DFT results

r2SCAN meta-GGA gives the (110) surface plane of NiRuGe2 (No. 123) (8.5 Å film) (remark: doubtful: it includes the strain energy of another functional's geometry) a γ_surf of 0.7 J/m².
MEAM (force field) predicts that the (001) surface plane of bcc Cr (12.7 Å film) has a γ_surf of 2.4 J/m². Experimentally, Cr (Im-3m) has a mean surface energy of 2.3 J/m² (solid-vapor, at the melting point).
DFT (PBE) predicts that the (010) surface plane of BaPI (No. 9) (7.6 Å film) (remark: doubtful: the cells may differ in a second way, such as a distortion that only some of them made, so their differences needn't come from the stated change) has a γ_surf of -0.3 J/m².
DFT (PBE) gives the (100) surface plane of Pd2LaSb2 (No. 129) (4.7 Å film) a γ_surf of 0.6 J/m².
PET-OMat-S (machine-learned potential) gives the (001) surface of rock-salt AlAs (Fm-3m) (13.1 Å film) a γ_surf of 0.4 J/m².
r2SCAN meta-GGA gives the (100) surface of CoNiSi4 (C2/m) (12.3 Å film) (remark: doubtful: it includes the strain energy of another functional's geometry) a γ_surf of 1.5 J/m².
DFT (PBEsol) gives the (100) surface plane of W2NbCN2 (No. 5) (9.1 Å film) a γ_surf of 3.4 J/m².
DFT (PBEsol) predicts that the (11-20) surface plane of Ga2CO (No. 160) (6.6 Å film) has a γ_surf of 1.3 J/m².
DFT (PBE) predicts that the (11-20) surface of InAlPAs (P3m1) (6.2 Å film) has a γ_surf of 0.6 J/m².
r2SCAN meta-GGA predicts that the (100) surface plane of GaIn2As2Sb (No. 44) (4.3 Å film) has a γ_surf of 0.5 J/m².
DFT (PBE) gives the (110) surface plane of ordered Zr0.5Ti0.5Si2 (No. 22) (8.6 Å film) a γ_surf of 2.0 J/m².
rev-vdW-DF2 gives the (100) surface plane of ordered Hf0.5Zr0.5O2 (No. 65) (3.5 Å film) a γ_surf of 2.2 J/m².